Calculated properties

When the Si<sub>i</sub><sup>0</sup> defect in ordered Ge<sub>1.5</sub>Si<sub>1.5</sub>N<sub>4</sub> [No. 174] (28-atom cell) is calculated with evGW0@PBEsol, the theoretical largest gap near E<sub>F</sub> is 2.845 eV and the theoretical energy of the lowest unoccupied state relative to the highest occupied state is 1.168 eV.
We ran r2SCAN+rVV10 on a (11-20) slab of YLi<sub>2</sub>RbCl<sub>6</sub> [No. 148] (9.7 Å film) and found that its electron affinity is 2.5 eV.
When a (100) slab of RuV<sub>7</sub> [No. 139] (10.5 Å film) is calculated with r2SCAN+SOC, the DOS within ~0.2 eV of E<sub>F</sub> is 1.098 states/eV per atom.
When a (0001) slab of C40 CrSi<sub>2</sub> (6.3 Å film) is calculated with r2SCAN, the γ<sub>surf</sub> is 2.0 J/m^2.